| crystal | space group | case | theory | remark | isotropic ²⁹Si hyperfine coupling a [MHz] | axial ²⁹Si hyperfine coupling b (A∥ = a + 2b) [MHz] |
|---|---|---|---|---|---|---|
| diamond cubic Si | Fd-3m | Be on Si's site, charge -1, spin 1/2, about C3v symmetry, nucleus: Si with 1 Be at 2.20 Å and 3 Si at 2.35 to 2.37 Å, 3.65 Å from the atom with the most spin, mean of 3 alike | DD-PBE0 on HSE06 geometries | probably depends on the cell's size; the isotropic part lacks core polarization | -4.24 | -2.91 |